Calculated properties

compound  system  method  remark  impurity segregation energy at the most favourable site with respect to a substitutional lattice site in bulk CuAl2 (negative = exothermic) [eV]
P substituting for Cu at the Σ5 (310)[001] symmetric tilt grain boundary in θ-CuAl2  one solute atom per 0.91 nm²  DFT-r2SCAN  not checked against measurements; the solute relaxes over 1 Å off that site  -0.46